{"compound": "interstitial O near the interface of Al2O3 on As-terminated In0.5Ga0.5As(001)", "system": "0.0 Å into the amorphous Al2O3 from interface 1, the upper As-terminated (001) face of In0.5Ga0.5As against Al2O3, bonded to 2 Al + 1 Ga at charge 0, bonded to 2 Al at charge -2", "method": "r²SCAN", "remark": "one site in one model; shallow levels aren't counted; the defect moves or rebonds away from this site", "stable charge across the gap of In0.5Ga0.5As [e]": 0.00}